Computed values

* LaHg2Al (Fm-3m): PET-MAD-S 1.6 (machine-learned potential) shear modulus (VRH average) 8.70 GPa, Young's modulus (Voigt–Reuss–Hill average) 25.07 GPa, elastic stiffness c11 84.52 GPa, elastic stiffness c12 63.45 GPa, elastic stiffness c44 7.66 GPa, Poisson's ratio (Voigt–Reuss–Hill average) 0.441